r2SCAN gives Br3RbV (P6_3/mmc, No. 194) (-0.75% uniaxial strain along [1-100]) a magnetic moment of 0.6 μB per atom.
HSE06 predicts that MgMnSi (P4/nmm, No. 129) (+2.4% uniaxial strain along [001], other dimensions held) has a magnetic moment of 1.1 μB per atom.
r²SCAN+rVV10 predicts that Ba2FeNPt (P4/mmm, No. 123) (at 4 GPa) has a magnetic moment of 0.0 μB per atom.
PBEsol+SOC gives Ag2PtTi (P4/mmm, No. 123) a magnetic moment of 0.2 μB per atom.
PBEsol gives GdScSn (I4/mmm, No. 139) a magnetic moment of 2.6 μB per atom.
MS-B86bl predicts that LiRuPb2O6 (R3) has a magnetic moment of 0.1 μB per atom.
PBEsol predicts that Au5Co (Cmmm, No. 65) (spins alternating (010) planes) has a magnetic moment of 0.0 μB per atom.
optB88-vdW predicts that Co3Pt5 (Pmm2, No. 25) has a magnetic moment of 0.9 μB per atom.
HSE06 gives Co3Pd (Pmmn) a magnetic moment of 1.5 μB per atom.
optB88-vdW+SOC predicts that C4Hf2TaV3 (P-3m1, No. 164) has a magnetic moment of 0.2 μB per atom.
MS-PBEl predicts that Co2Ni3Pt (R-3m, No. 166) has a magnetic moment of 1.1 μB per atom.
rSCAN gives BiFeO3 (BFO) (P4mm, No. 99) a magnetic moment of 0.0 μB per atom. Experiment gives BiFeO3 (perovskite) a saturation moment per atom of 0.01 μB (in a saturating field, 5 K, weak ferromagnetism of canted antiferromagnet, epitaxial film, SQUID magnetometry).
r²SCAN+SOC gives Co3Si (Pm-3m, No. 221) a magnetic moment of 1.1 μB per atom.
PBEsol gives Sc2Fe2CoAl (C2/m) (+1% biaxial strain in the (100) plane) a magnetic moment of 0.5 μB per atom.
PBEsol gives Co3FeMnNi3 (C2/m, No. 12) (on the lattice of MnFePd3Ni3) a magnetic moment of 1.6 μB per atom.
PBEsol predicts that AgCu2MnSe4 (Aem2, No. 39) has a magnetic moment of 0.3 μB per atom.